DFT results

| Crystal | Space group | System | Theory | Result |
|---|---|---|---|---|
| cubic aluminum | Fm-3m | (111)-oriented surface, 14.0 Å thick film | GGA-PBE | mean nearest-neighbour distance 2.853 Å; extent of the slab's atomic coordinates along the surface normal 11.73 Å; minimum nearest-neighbour distance 2.853 Å |
| Hf4Al2CN | P-3m1 | (11-20) surface, 6.4 Å film | GGA-PBEsol | mean nearest-neighbour distance 2.271 Å; extent of the slab's atomic coordinates along the surface normal 4.779 Å; minimum nearest-neighbour distance 2.066 Å |
| FeW3 | Fm-3m | (110) surface, 6.5 Å film | GGA-PBEsol | mean nearest-neighbour distance 2.601 Å; extent of the slab's atomic coordinates along the surface normal 4.287 Å; minimum nearest-neighbour distance 2.570 Å |
| orthorhombic Y2Sc3N5 | Immm | (010)-oriented surface, 7.0 Å thick film | GGA-PBEsol | mean nearest-neighbour distance 2.247 Å; extent of the slab's atomic coordinates along the surface normal 4.595 Å; minimum nearest-neighbour distance 2.206 Å |
| orthorhombic BiVN2F2 | Cmmm | (010)-oriented surface, 11.3 Å thick film | GGA-PBE | mean nearest-neighbour distance 2.000 Å; extent of the slab's atomic coordinates along the surface normal 9.821 Å; minimum nearest-neighbour distance 1.837 Å |
| rhodium | - | (001)-cut slab, roughly 12 Å in thickness, outermost Rh sites occupied by Pd | GGA-PBE | mean nearest-neighbour distance 2.688 Å; out-of-plane distance between the outermost atoms 9.611 Å; distance from a substituent to the closest unsubstituted atom of the slab 2.742 Å |
| orthorhombic GaAl2N3 | Cmc21 | (100)-oriented surface, 4.7 Å thick film | GGA-PBEsol | mean nearest-neighbour distance 1.833 Å; extent of the slab's atomic coordinates along the surface normal 3.218 Å; minimum nearest-neighbour distance 1.796 Å |
| Ge3SSeTe | Cm | (010) surface, 10.0 Å film | GGA-PBE | mean nearest-neighbour distance 2.542 Å; extent of the slab's atomic coordinates along the surface normal 8.412 Å; minimum nearest-neighbour distance 2.288 Å |
| rhombohedral ordered Sn0.5Ge0.5Se0.5Te0.5 | R3m | (11-20)-oriented surface, 6.3 Å thick film | GGA-PBEsol | mean nearest-neighbour distance 2.637 Å; extent of the slab's atomic coordinates along the surface normal 4.200 Å; minimum nearest-neighbour distance 2.553 Å |
| orthorhombic copper antimony disulfide | Pnma | (100)-oriented surface, 9.0 Å thick film | GGA-PBEsol | mean nearest-neighbour distance 2.333 Å; extent of the slab's atomic coordinates along the surface normal 7.755 Å; minimum nearest-neighbour distance 2.178 Å |
| orthorhombic CGeSi4 | Imm2 | (010)-oriented surface, 5.4 Å thick film | GGA-PBEsol | mean nearest-neighbour distance 2.146 Å; extent of the slab's atomic coordinates along the surface normal 4.567 Å; minimum nearest-neighbour distance 1.883 Å |
| rhombohedral ordered InP0.4As0.2Sb0.4 | R3m | (11-20)-oriented surface, 6.5 Å thick film | r²SCAN | mean nearest-neighbour distance 2.628 Å; extent of the slab's atomic coordinates along the surface normal 5.253 Å; minimum nearest-neighbour distance 2.518 Å |
| orthorhombic CrNb2CN2 | Immm | (001)-oriented surface, 9.2 Å thick film | GGA-PBEsol | mean nearest-neighbour distance 2.067 Å; extent of the slab's atomic coordinates along the surface normal 7.580 Å; minimum nearest-neighbour distance 2.015 Å |
| monoclinic Hg2ZnSSe2 | Cm | (010)-oriented surface, 8.5 Å thick film | GGA-PBE | mean nearest-neighbour distance 2.436 Å; extent of the slab's atomic coordinates along the surface normal 6.902 Å; minimum nearest-neighbour distance 2.291 Å |
| Be3ZnO4 | - | (010)-cut slab, ca. 10 Å thick, in the ordered crystal's own setting, outermost O sites occupied by S | GGA-PBE | mean nearest-neighbour distance 1.729 Å; out-of-plane distance between the outermost atoms 10.25 Å; distance from a substituent to the closest unsubstituted atom of the slab 2.079 Å |
| MoWReS5Se | - | two-dimensional structure | GGA-PBEsol | mean nearest-neighbour distance 2.397 Å; out-of-plane distance between the outermost atoms 3.342 Å; lattice constant a 3.148 Å; b 16.30 Å; Mo–neighbour distance averaged over the 6 closest atoms 2.395 Å; W–neighbour distance averaged over the 6 closest atoms 2.421 Å |
| GeTiO4 | Cmmm | (100) surface, 6.5 Å film | GGA-PBE | mean nearest-neighbour distance 1.844 Å; extent of the slab's atomic coordinates along the surface normal 5.954 Å; minimum nearest-neighbour distance 1.785 Å |
| orthorhombic TiIrO4 | Cmmm | (010)-oriented surface, 12.9 Å thick film | GGA-PBEsol | mean nearest-neighbour distance 1.938 Å; extent of the slab's atomic coordinates along the surface normal 12.25 Å; minimum nearest-neighbour distance 1.811 Å |
| Sn4PbS3Te2 | R3m | (11-20) surface, 8.6 Å film | GGA-PBE | mean nearest-neighbour distance 2.767 Å; extent of the slab's atomic coordinates along the surface normal 7.001 Å; minimum nearest-neighbour distance 2.624 Å |
| NiAgAl2 | R-3m | (11-20) surface, 5.6 Å film | GGA-PBEsol | mean nearest-neighbour distance 2.468 Å; extent of the slab's atomic coordinates along the surface normal 4.310 Å; minimum nearest-neighbour distance 2.338 Å |
| 2H Cu3Al martensite | - | (001)-oriented surface, 13.7 Å thick film | GGA-PBE | mean nearest-neighbour distance 2.562 Å; extent of the slab's atomic coordinates along the surface normal 11.89 Å; minimum nearest-neighbour distance 2.534 Å |
| HfTiN2 | P4/mmm | (110) surface, 8.8 Å film | GGA-PBEsol | mean nearest-neighbour distance 2.101 Å; extent of the slab's atomic coordinates along the surface normal 6.687 Å; minimum nearest-neighbour distance 2.001 Å |
| B1 aluminum nitride | - | (110)-oriented surface, 12.9 Å thick film | GGA-PBE | mean nearest-neighbour distance 1.987 Å; extent of the slab's atomic coordinates along the surface normal 11.46 Å; minimum nearest-neighbour distance 1.940 Å |
| B2 ScRu | Pm-3m | (110)-oriented surface, 11.2 Å thick film | GGA-PBEsol | mean nearest-neighbour distance 2.705 Å; extent of the slab's atomic coordinates along the surface normal 8.887 Å; minimum nearest-neighbour distance 2.693 Å |